| formula | space group | system | functional | remark | result |
|---|---|---|---|---|---|
| cubic CeOSe | F-43m, no. 216 | - | DFT-LDA | doubtful: the cell is unstable against strain in DFT | second-order elastic constant C11 157.6 GPa; second-order elastic constant C12 73.30 GPa; second-order elastic constant C44 -654.4 GPa |
| cubic Ag2O | - | - | PBE+D3 | doubtful: the cell is unstable against strain in DFT | second-order elastic constant C11 68.18 GPa; second-order elastic constant C12 69.51 GPa; second-order elastic constant C44 11.81 GPa |
| trigonal Ta2RuN3 | P3, no. 143 | - | MACE-MPA-0 (machine-learned potential) | - | second-order elastic constant C11 -314.1 GPa; second-order elastic constant C12 846.6 GPa; second-order elastic constant C13 157.7 GPa; second-order elastic constant C33 371.1 GPa; second-order elastic constant C44 -117.8 GPa |
| CsCl-type LiAu | Pm-3m, no. 221 | - | MACE-MPA-0 (machine-learned potential) | - | second-order elastic constant C11 51.44 GPa; second-order elastic constant C12 56.50 GPa; second-order elastic constant C44 42.36 GPa |
| hexagonal Cu2SSe | P-6m2, no. 187 | - | MACE-MPA-0 (machine-learned potential) | doubtful: it relaxed to a cell whose proportions differ from the given one's by over 8% | second-order elastic constant C11 108.3 GPa; second-order elastic constant C12 94.27 GPa; second-order elastic constant C13 74.69 GPa; second-order elastic constant C33 109.8 GPa; second-order elastic constant C44 -3.84 GPa |
| hexagonal Tl5AgSe3 | P-62m, no. 189 | - | PET-OMat-S (machine-learned potential) | - | second-order elastic constant C11 26.18 GPa; second-order elastic constant C12 31.78 GPa; second-order elastic constant C13 5.57 GPa; second-order elastic constant C33 18.65 GPa; second-order elastic constant C44 0.57 GPa |
| trigonal Zn2GeGa5 | P3m1, no. 156 | - | PET-MAD-S 1.6 (machine-learned potential) | - | second-order elastic constant C11 79.52 GPa; second-order elastic constant C12 49.83 GPa; second-order elastic constant C13 44.37 GPa; second-order elastic constant C33 108.7 GPa; second-order elastic constant C44 8.55 GPa |
| face-centered cubic W | - | - | GGA-PBEsol | doubtful: the cell is unstable against strain in DFT | second-order elastic constant C11 80.33 GPa; second-order elastic constant C12 411.5 GPa; second-order elastic constant C44 -131.8 GPa |
| cubic Ag2NiSn | Fm-3m, no. 225 | - | PET-OMat-S (machine-learned potential) | - | second-order elastic constant C11 79.36 GPa; second-order elastic constant C12 100.9 GPa; second-order elastic constant C44 44.67 GPa |
| rhombohedral Li2AuZnCd4 | R3m, no. 160 | - | PET-OMAD-S (machine-learned potential) | - | second-order elastic constant C11 106.9 GPa; second-order elastic constant C12 43.64 GPa; second-order elastic constant C13 29.91 GPa; second-order elastic constant C33 109.8 GPa; second-order elastic constant C44 13.66 GPa |
| trigonal MgSnZn2O4 | P3m1, no. 156 | - | GGA-PBE | doubtful: the cell is unstable against strain in DFT | second-order elastic constant C11 131.6 GPa; second-order elastic constant C12 74.91 GPa; second-order elastic constant C13 64.86 GPa; second-order elastic constant C33 147.7 GPa; second-order elastic constant C44 -150.8 GPa |
| cubic AgCl | F-43m, no. 216 | - | rSCAN | - | second-order elastic constant C11 35.73 GPa; second-order elastic constant C12 35.46 GPa; second-order elastic constant C44 1.53 GPa |
| pyrite-type PdS2 | Pa-3 | - | GGA-PBE | doubtful: the cell is unstable against strain in DFT | second-order elastic constant C11 82.51 GPa; second-order elastic constant C12 98.78 GPa; second-order elastic constant C44 32.39 GPa |
| Pb2SbI | P3m1 | - | GGA-PBEsol | - | second-order elastic constant C11 35.82 GPa; second-order elastic constant C12 16.21 GPa; second-order elastic constant C13 16.61 GPa; second-order elastic constant C33 30.22 GPa; second-order elastic constant C44 -3.90 GPa |
| SrGaSb | R3 | - | PET-OMAD-S (machine-learned potential) | - | second-order elastic constant C11 16.42 GPa; second-order elastic constant C12 66.05 GPa; second-order elastic constant C13 26.97 GPa; second-order elastic constant C33 65.03 GPa; second-order elastic constant C44 -3.40 GPa |
| BiScO3 | P3m1 | - | GGA-PBEsol | doubtful: the cell is unstable against strain in DFT | second-order elastic constant C11 182.4 GPa; second-order elastic constant C12 169.3 GPa; second-order elastic constant C13 107.2 GPa; second-order elastic constant C33 133.3 GPa; second-order elastic constant C44 66.37 GPa |
| HfAu | Pm-3m | on the lattice of HfCu | MACE-MPA-0 (machine-learned potential) | - | second-order elastic constant C11 265.7 GPa; second-order elastic constant C12 277.9 GPa; second-order elastic constant C44 142.7 GPa |
| hexagonal Mg4As2Te | P-6m2, no. 187 | on the lattice of Mg4As2Se | GGA-PBEsol | - | second-order elastic constant C11 77.15 GPa; second-order elastic constant C12 66.96 GPa; second-order elastic constant C13 20.57 GPa; second-order elastic constant C33 86.07 GPa; second-order elastic constant C44 -25.15 GPa |
| tetragonal W7Ta | P-4m2, no. 115 | - | GFN1-xTB (tight binding) | - | second-order elastic constant C11 698.0 GPa; second-order elastic constant C12 103.9 GPa; second-order elastic constant C13 102.0 GPa; second-order elastic constant C33 724.8 GPa; second-order elastic constant C44 0.12 GPa |
| tetragonal Hf2NbTiO8 | I-42m, no. 121 | - | MACE-MPA-0+D3(BJ) (machine-learned potential) | - | second-order elastic constant C11 440.7 GPa; second-order elastic constant C12 150.5 GPa; second-order elastic constant C13 122.4 GPa; second-order elastic constant C33 370.6 GPa; second-order elastic constant C44 16.91 GPa |
| trigonal SnC4Si | P3m1, no. 156 | - | MACE-MPA-0 (machine-learned potential) | - | second-order elastic constant C11 293.5 GPa; second-order elastic constant C12 156.9 GPa; second-order elastic constant C13 80.06 GPa; second-order elastic constant C33 369.6 GPa; second-order elastic constant C44 -331.3 GPa |
| cubic RhAgCuAl | F-43m, no. 216 | - | SevenNet-0 (machine-learned potential) | - | second-order elastic constant C11 136.3 GPa; second-order elastic constant C12 152.8 GPa; second-order elastic constant C44 26.08 GPa |
| rhombohedral Pb3HgS4 | R-3m, no. 166 | - | PET-OMat-S (machine-learned potential) | - | second-order elastic constant C11 -12.19 GPa; second-order elastic constant C12 135.8 GPa; second-order elastic constant C13 42.06 GPa; second-order elastic constant C33 76.69 GPa; second-order elastic constant C44 -99.88 GPa |
| tetragonal ZrOS | P-4m2, no. 115 | - | GGA-PBEsol | doubtful: the cell is unstable against strain in DFT | second-order elastic constant C11 93.60 GPa; second-order elastic constant C12 89.63 GPa; second-order elastic constant C13 39.32 GPa; second-order elastic constant C33 27.83 GPa; second-order elastic constant C44 -18.62 GPa |
| cubic Cs2MoZnF6 | Fm-3m, no. 225 | - | MACE-MPA-0 (machine-learned potential) | - | second-order elastic constant C11 29.45 GPa; second-order elastic constant C12 11.02 GPa; second-order elastic constant C44 -0.89 GPa |
| fcc Sb | Fm-3m | - | PET-OMat-S (machine-learned potential) | - | second-order elastic constant C11 46.65 GPa; second-order elastic constant C12 61.47 GPa; second-order elastic constant C44 4.59 GPa |
| rhombohedral LiNbS3 | R3c, no. 161 | - | MACE-MPA-0+D3(BJ) (machine-learned potential) | - | second-order elastic constant C11 84.99 GPa; second-order elastic constant C12 50.12 GPa; second-order elastic constant C13 38.10 GPa; second-order elastic constant C33 106.3 GPa; second-order elastic constant C44 -2.46 GPa |
| rhombohedral TiCu | R-3m, no. 166 | - | PET-OMat-S (machine-learned potential) | - | second-order elastic constant C11 134.7 GPa; second-order elastic constant C12 87.73 GPa; second-order elastic constant C13 88.43 GPa; second-order elastic constant C33 214.8 GPa; second-order elastic constant C44 35.41 GPa |
| tetragonal MgTiO3 | P4mm, no. 99 | - | MACE-MPA-0 (machine-learned potential) | doubtful: the cell is unstable against strain in DFT | second-order elastic constant C11 151.4 GPa; second-order elastic constant C12 30.46 GPa; second-order elastic constant C13 20.31 GPa; second-order elastic constant C33 49.31 GPa; second-order elastic constant C44 -91.96 GPa |
| tetragonal Na4Zn2CS2 | P4/mmm, no. 123 | - | GGA-PBE | doubtful: the cell is unstable against strain in DFT | second-order elastic constant C11 42.23 GPa; second-order elastic constant C12 53.63 GPa; second-order elastic constant C13 11.82 GPa; second-order elastic constant C33 58.98 GPa; second-order elastic constant C44 11.32 GPa |
| hexagonal K5AgS3 | P-62m, no. 189 | - | PET-MAD-S 1.6 (machine-learned potential) | doubtful: the cell is unstable against strain in DFT | second-order elastic constant C11 36.48 GPa; second-order elastic constant C12 28.84 GPa; second-order elastic constant C13 0.20 GPa; second-order elastic constant C33 21.70 GPa; second-order elastic constant C44 -84.26 GPa |
| rhombohedral AuFeC2O6 | R-3, no. 148 | - | MACE-MPA-0 (machine-learned potential) | not the ground state; doubtful: it relaxed to a cell whose proportions differ from the given one's by over 8% | second-order elastic constant C11 156.1 GPa; second-order elastic constant C12 89.74 GPa; second-order elastic constant C13 78.64 GPa; second-order elastic constant C33 98.42 GPa; second-order elastic constant C44 -3.80 GPa |